Simulation summary

compound & system & functional & remark & result \\
\hline
a-HfO2 with OH coverage of 6.7 nm⁻² & surface O atom (bonded to 2 Hf, and to Hf of the adsorbate; 2.2 Å below the adsorbate-free surface's top heavy atom) beside the adsorbed product of the step O-H* + O-Hf(NMe2)3* → (O)2Hf(NMe2)2* + HNMe2 (earlier: Hf(NMe2)4 binds at O-H and loses NMe2 as HNMe2), adsorbate coverage of 0.84 per nm² & r²SCAN ΔSCF on r²SCAN+rVV10 geometries & its lab check passed, but had no case like this; one small patch, and a learned potential made the glass; the product may have lower forms & O 1s core ionization energy (relative to the vacuum level of the surface with no adsorbate, calibrated using one experimental peak) 534.23 eV; ΔBE(O 1s) vs. the substrate peak -0.12 eV; initial-state part of BE(O 1s) − BE(substrate O 1s) -0.25 eV; core-hole screening contribution to the O 1s BE shift relative to the substrate signal 0.13 eV \\
a-SiO2 with OH coverage of 4.1 nm⁻² & surface O atom (bonded to Si, and to Mo of the adsorbate; 0.4 Å below the adsorbate-free surface's top heavy atom) beside the adsorbed product of the step O-H* + O-MoCl4* → (O)2MoCl3* + HCl (earlier: MoCl5 binds at O-H and loses Cl as HCl), adsorbate coverage of 0.69 per nm² & HSE06 ΔSCF on r²SCAN+rVV10 geometries & its lab check passed, but had no case like this; one small patch, and a learned potential made the glass; the surface is metastable, as it has a lower form; the product may have lower forms & O 1s core ionization energy (relative to the vacuum level of the surface with no adsorbate, calibrated using one experimental peak) 538.01 eV; ΔBE(O 1s) vs. the substrate peak -0.16 eV \\